DFT results

| Compound | Case | Method | Remark | Ionisation potential shift relative to the clean slab (measured from the bulk valence band maximum, averaged over the two faces) [eV] |
|---|---|---|---|---|
| polar o-phase (Pca21) HfO2 (101) film with 8 layers of metal ions and vacuum on both sides | polar axis ∥ c, biaxial strain ε = +1.5%, 1 × (OH⁻ on the +P face, H⁺ on the −P face) added per 37 Å² surface cell | one-shot HSE06 on r2SCAN+rVV10 orbitals and geometries | not checked against measurements; the bare film is only metastable; sensitive to the arrangement of H | 0.21 |
| a free-standing (111) film of 5 cation layers cut from non-polar orthorhombic (Pbcn) ZrO2 | indexed on a 5.0 × 5.6 × 5.2 Å cell, with 2 H2O taken up on each face per 48 Å² cell | r2SCAN+rVV10 | not checked against measurements; the Pbcn crystal isn't quite a minimum; the bare film is only metastable; it may have no barrier to the lower form; sensitive to the arrangement of H; only metastable | 0.08 |
| free-standing θ-Al2O3(001) slab (C2/m) with 6 cation layers | 11.8 × 2.9 × 5.6 Å cell setting, 2×1 lateral supercell, uptake of 5 H2O per 34 Å² of each surface | r2SCAN+rVV10 | not checked against measurements; some molecules are loosely bound and turn easily; sensitive to the arrangement of H | -3.70 |
| unsupported 8-cation-layer Hf0.5Zr0.5O2 (100) slab cleaved from the tetragonal P42/nmc phase | cations ordered in alternating Hf and Zr planes, 1 H2O added to each face of the 37 Å² surface cell, Miller indices for a 3.6 × 3.6 × 5.2 Å cell | r2SCAN+rVV10 | not checked against measurements; the bare film is only metastable; it may have no barrier to the lower form; sensitive to the arrangement of H; only metastable | -0.44 |